DFT results

Formula; Space group; Theory; Result
ordered Si0.25Ge0.75O2; P1; PET-OMat-S (machine-learned potential); volume 17 Å³ per atom
ordered Sr1.5Ca0.5Si0.5Ge0.5O4; C2; vdW-DF-cx; calculated band gap 3.8 eV